DFT results

amorphous InGaZnO4, O atom (neighbours Ga at 1.85 Å (which has 4 O), Ga at 1.90 Å (3 O), Zn at 2.27 Å (5 O), In at 2.36 Å (5 O); 2.69 Å from the defect) at an O vacancy (charge +1; the missing O was bonded to 2 In and 1 Ga; nearest metals Ga at 1.9 Å, In at 2.1 Å, In at 3.0 Å, Ga at 3.7 Å and Ga at 3.7 Å) by HSE06 on r2SCAN geometries (remark: a learned potential made the glass; it may ionize in a larger cell; this form is never the stable one in HSE06) -> site-projected s spin magnetisation (PAW sphere) 0.015 electrons, p-electron spin moment of the atom within its PAW sphere 0.066 electrons